Computed values

## pyrite-type magnesium peroxide
DFT-r2SCAN results
phonon free energy at 50 K: 79 meV/atom
phonon free energy at 100 K: 79 meV/atom
phonon free energy at 200 K: 74 meV/atom
phonon free energy at 298 K: 63 meV/atom
phonon free energy at 600 K: -5 meV/atom
phonon free energy at 1000 K: -148 meV/atom

## Au2(SeO3)2(SeO4) [Cmc21]
r2SCAN+rVV10 results
phonon free energy at 50 K: 70 meV/atom
phonon free energy at 100 K: 67 meV/atom
phonon free energy at 200 K: 55 meV/atom
phonon free energy at 298 K: 36 meV/atom
phonon free energy at 600 K: -58 meV/atom
phonon free energy at 1000 K: -237 meV/atom